With r²SCAN, we obtain for H substituting for N in rock-salt ZrN (Fm-3m) (1 in 16) a density of states within about 0.4 eV of the Fermi level of 0.306 states/eV per atom.

Calculations on Au_Co in CsCl-type CoSi (substitution level 1/16) with GGA-PBEsol yield a density of states within about 0.4 eV of the Fermi level of 0.729 states/eV per atom, a spin polarisation near the Fermi level of -26.46 %, a net spin moment of the cell of 5.713 μB and a largest spin moment on one atom of 0.539 μB.

With GGA-PBEsol, we obtain for tetragonal ZnAgBa4 (#123) a density of states within about 0.4 eV of the Fermi level of 1.012 states/eV per atom.

With r²SCAN, we obtain for O_i (q = 0) in hexagonal Zr5CSb3 (#193) (36-site supercell) a density of states within about 0.4 eV of the Fermi level of 0.479 states/eV per atom.

Calculations on Bi_Te (next to 1 Ti and 2 Zr) in monoclinic TiZrTe4 (#10) (substitution level 1/16) with LDA yield a density of states within about 0.4 eV of the Fermi level of 0.476 states/eV per atom.

With GGA-PBEsol, we obtain for Be_Fe (site 1 of 4) in cubic Fe13Ge3 (#221) (substitution level 1/26) a density of states within about 0.4 eV of the Fermi level of 1.002 states/eV per atom, a spin polarisation near the Fermi level of -14.78 % and a largest spin moment on one atom of 2.494 μB.

With LDA, we obtain for A15 IrV3 a density of states within about 0.4 eV of the Fermi level of 0.865 states/eV per atom.

With r2SCAN+SOC, we obtain for V_Hf (q = 0) (7-fold site) in hexagonal Sn4Hf5 (#193) (36-site supercell) a density of states within about 0.4 eV of the Fermi level of 0.569 states/eV per atom.

Calculations on P substituting for Te in Sc6RuTe2 (P31m) (1 in 6) with r²SCAN yield a density of states within about 0.4 eV of the Fermi level of 0.840 states/eV per atom.

With HISS, we obtain for Pb substituting for Nb in NbRh (P4/mmm) (1 in 16) a density of states within about 0.4 eV of the Fermi level of 0.640 states/eV per atom.

Calculations on Ta3Sn (Pm-3n) with optPBE-vdW yield a density of states within about 0.4 eV of the Fermi level of 1.020 states/eV per atom.

Calculations on a neutral Cu vacancy (site 2 of 2) in La2Cu3Ge (Fmmm) (36-atom cell) with rev-vdW-DF2 yield a density of states within about 0.4 eV of the Fermi level of 0.711 states/eV per atom.